DFT results

| Crystal | Symmetry | Functional | Theoretical smallest valence-to-conduction band gap at the same k-point [eV] |
|---|---|---|---|
| RbKS | P4$_2$/mmc | evGW0@PBEsol | 3.941 |